DFT results

| Formula | System | Theory | Remark | Transition-state Bader charge q of the reacting silicon atom [e] | Transition-state Bader charge q of the reacting oxygen atom [e] | Transition-state Bader charge q of the reacting nitrogen atom [e] | Transition-state Bader charge q of the reacting hydrogen atom [e] |
|---|---|---|---|---|---|---|---|
| single-silanol-terminated (101) surface of α-cristobalite SiO2 with a hydroxyl density of 4.9 nm⁻² | etch step (*O)SiF3 + NH3(g) → *OH + SiF3(NH2)(g) (NH3 breaking the last Si-O back bond; once the site has reacted with 2 HF), periodic slab with a lateral area of 1.63 nm² | r2SCAN+rVV10 | charges from the smooth valence density | 3.24 | -1.53 | -1.63 | 0.60 |